DFT results

One impact of a neutral 25 eV Ar atom on bare Si(111), with adatoms and rest atoms (2×2) (straight down the normal, aimed 1.28 Å off the Si atom sitting 1.3 Å below the top and 1.35 Å off the Si atom sitting 1.8 Å below the top, slab at 0 K, depth measured downward from the host's highest atom, negative above) was studied in r²SCAN molecular dynamics (remark: one trajectory, not a mean), where its E_kin of the slab at 330.2 fs equals 4.47 eV and its E_kin of the slab at 540.2 fs equals 4.61 eV.